{"formula": "amorphous 1:4:1 indium-gallium-zinc oxide", "case": "Ga atom (with a share of the trapped electrons; neighbours O at 1.91, 1.98 and 2.02 Å; nearest metal Ga at 2.65 Å; 1.55 Å from the defect) at an O vacancy holding one H (charge -1; as H on metal; the missing O was bonded to 2 Ga and 1 Zn; nearest metals Ga at 1.5 Å, Ga at 1.5 Å, Zn at 2.1 Å, Zn at 3.5 Å and Zn at 3.6 Å)", "xc": "DFT (r2SCAN)", "remark": "not checked against measurements; a learned potential made the glass; metals trap two of the electrons, and in HSE06 such forms are almost never as stable as charge +1; without the cell's charged background, about 0.2 eV higher per unit of positive charge; with the core hole its sign may differ", "ΔEB(Ga 1s, initial state) with respect to the pristine-film Ga average [eV]": -0.07, "initial-state Ga 1s core-level shift (CLS) from the same atom's binding energy in the pristine structure [eV]": -0.18}